At the HSE06@PBE level, hexagonal germanium dioxide shows a calculated smallest direct gap of 5.109 eV. In the lab, GeO2 (P3121) shows a band gap of 6.6 eV (hexagonal, quartz type).